Calculated properties

Compound	Space group	Method	Result
orthorhombic Br3Cu2Rb	Cmcm, #63	r2SCAN+rVV10	average Bader volume of Rb 28.2 Å^3; average Bader volume of Cu 14.5 Å^3; average Bader volume of Br 34.5 Å^3
tetragonal MgNbPd2	P4/mmm, #123	r²SCAN	average Bader volume of Mg 5.5 Å^3; average Bader volume of Nb 14.5 Å^3; average Bader volume of Pd 21.6 Å^3
tetragonal AsNi9V2	P4/mmm, #123	r²SCAN	average Bader volume of V 9.1 Å^3; average Bader volume of Ni 11.1 Å^3; average Bader volume of As 14.6 Å^3
trigonal Au2CuZn2Zr	P-3m1, #164	r²SCAN	average Bader volume of Zr 14.0 Å^3; average Bader volume of Cu 13.6 Å^3; average Bader volume of Au 22.8 Å^3; average Bader volume of Zn 12.6 Å^3